DFT results

crystal & symmetry & method & result \\
\hline
Zr4Co3Al16 & P4/mmm & r2SCAN & partial DOS of Zr 4d states at E_F per eV and Zr atom 0.77; partial DOS of Co 3d states at E_F per eV and Co atom 0.60; partial DOS of Al 3p states at E_F per eV and Al atom 0.13 \\
GdIn & #123 & r2SCAN & partial DOS of Gd 5d states at E_F per eV and Gd atom 0.79; partial DOS of Gd 4f states at E_F per eV and Gd atom 0.044; partial DOS of In 5s states at E_F per eV and In atom 0.045; partial DOS of In 5p states at E_F per eV and In atom 0.29 \\
La2Rh4GaSb3 & #115 & r2SCAN & partial DOS of Sb 5p states at E_F per eV and Sb atom 0.33 \\
Mn3Ni2 & #123 & r2SCAN & partial DOS of Mn 3d states at E_F per eV and Mn atom 0.22; partial DOS of Ni 3d states at E_F per eV and Ni atom 0.36 \\
Cu7Ag & #47 & r2SCAN & partial DOS of Cu 3d states at E_F per eV and Cu atom 0.095; partial DOS of Ag 4d states at E_F per eV and Ag atom 0.052 \\
V2Pd8Si & #71 & r2SCAN & partial DOS of V 3d states at E_F per eV and V atom 1.86; partial DOS of Pd 4d states at E_F per eV and Pd atom 0.29; partial DOS of Si 3p states at E_F per eV and Si atom 0.15 \\
Y4CTe3 & #65 & r2SCAN+rVV10 & partial DOS of Y 4d states at E_F per eV and Y atom 0.54; partial DOS of C 2p states at E_F per eV and C atom 0.061; partial DOS of Te 5s states at E_F per eV and Te atom 0.004; partial DOS of Te 5p states at E_F per eV and Te atom 0.076 \\
Nb3WB4 & #6 & r2SCAN & partial DOS of Nb 4d states at E_F per eV and Nb atom 0.45; partial DOS of W 5d states at E_F per eV and W atom 0.46; partial DOS of B 2p states at E_F per eV and B atom 0.074 \\